{"compound": "CuCrTiS4", "space_group": "Pnma", "method": "DFT-r2SCAN", "hole mass along the a-axis [m0]": 0.47, "hole effective mass along the b axis [m0]": 0.58, "hole eff. mass (c direction) [m0]": 0.80}